Task: estimate the r2SCAN result for Au at the Cu/SiO2 coincidence phase boundary, (111) plane of Cu against the O-terminated (0001) plane of α-quartz SiO2 (minimum-energy site, areal solute density 1/0.66 nm⁻², commensurate 4:1 surface cells, θ = 0°, ε(SiO2) = 2.8%, 2.8%) (remark: an idealized interface, with no sites tried inside the SiO2).
Answer: solute-to-nearest-Cu distance for the Au solute 2.53 Å, solute-to-nearest-O distance for the Au solute 3.12 Å, Bader charge of solute Au -0.50 e and Voronoi cell volume of the Au solute 14.3 Å³